First-principles data

Within transition-state theory on HSE06-D3(BJ)//r2SCAN+rVV10, the reaction O-AlEt2* + NH2 → O-AlEt(CH2CH2)* + NH3 (hydrogen abstraction by a radical; following O-H* + AlEt3 → O-AlEt2* + C2H6; the grafted Al is bonded to one O and one OH of the surface) on α-cristobalite SiO$_{2}$(101) slab with 4.9 single Si–OH groups per square nanometer of surface (computational cell spanning 1.63 nm^2) (remark: not checked against measurements; depends by tenths of an eV on whether the radical is hydrogen-bonded; depends on whether the radical takes a hydrogen bond) is found to have a log10 of the rate of crossing the barrier in s⁻¹ (from the gas at 1 Torr, per free site, 100 °C) of 5.1, a log10 of the rate of crossing the barrier in s⁻¹ (from the gas at 1 Torr, per free site, 200 °C) of 4.5, a log10 of the rate of crossing the barrier in s⁻¹ (from the gas at 1 Torr, per free site, 300 °C) of 4.0, a log10 of the rate of crossing the barrier in s⁻¹ (from the gas at 1 Torr, per free site, 400 °C) of 3.8, a log10 of the rate constant of crossing the barrier in s⁻¹ (from the adsorbed state, 100 °C) of 7.5 and a log10 of the rate constant of crossing the barrier in s⁻¹ (from the adsorbed state, 200 °C) of 8.3.

The reaction GeH4(g) → GeH3* + H* (dissociative adsorption) at neighbouring atoms of two dimers in one row (bare Si and bare Si) on otherwise H-covered Si(001) with a (2×1) reconstruction (2.36 nm² simulation cell) was studied in transition-state theory on RPBE//r2SCAN+rVV10 (remark: r2SCAN+rVV10 missed its lab check on barriers; the saddle may be that of another motion), where its log10 of the rate of crossing the barrier in s⁻¹ (from the gas at 1 Torr, per free site, 400 °C) equals 2.3, its log10 of the rate of crossing the barrier in s⁻¹ (from the gas at 1 Torr, per free site, 600 °C) equals 2.5, its log10 of the rate of crossing the barrier in s⁻¹ (from the gas at 1 Torr, per free site, 800 °C) equals 2.7 and its log10 of the rate of crossing the barrier in s⁻¹ (from the gas at 1 Torr, per free site, 1000 °C) equals 2.8.

Within transition-state theory on r2SCAN+rVV10, the etch step (*Ge)2(*SiH)GeF + HF(g) → (*Ge)(*SiH)GeF2 + *GeH (HF breaking the Ge-Ge back bond) on Si$_{0.5}$Ge$_{0.5}$(100)-(2×1) with one H per dimer atom (in-plane supercell area: 1.22 nm2) (remark: this method missed its lab check on barriers; one random arrangement of the alloy) is found to have a log10 of the rate of crossing the barrier in s⁻¹ (from the gas at 1 Torr, per free site, 25 °C) of -15.2, a log10 of the rate of crossing the barrier in s⁻¹ (from the gas at 1 Torr, per free site, 250 °C) of -7.4, a log10 of the rate of crossing the barrier in s⁻¹ (from the gas at 1 Torr, per free site, 600 °C) of -3.2, a log10 of the rate constant of crossing the barrier in s⁻¹ (from the adsorbed state, 25 °C) of -14.1, a log10 of the rate constant of crossing the barrier in s⁻¹ (from the adsorbed state, 250 °C) of -2.7 and a log10 of the rate constant of crossing the barrier in s⁻¹ (from the adsorbed state, 600 °C) of 3.4.

Within transition-state theory on r2SCAN+rVV10, the etch step (*Ge)3GeH + HF(g) → (*Ge)3GeF + H2(g) (HF replacing H) on H-terminated Ge(111) (one H per surface Ge atom) (lateral cell size: 1.25 nm²) (remark: this method missed its lab check on barriers) is found to have a log10 of the rate of crossing the barrier in s⁻¹ (from the gas at 1 Torr, per free site, 25 °C) of -15.9, a log10 of the rate of crossing the barrier in s⁻¹ (from the gas at 1 Torr, per free site, 250 °C) of -7.5, a log10 of the rate of crossing the barrier in s⁻¹ (from the gas at 1 Torr, per free site, 600 °C) of -2.9 and a log10 of the rate constant of crossing the barrier in s⁻¹ (from the adsorbed state, 25 °C) of -9.6.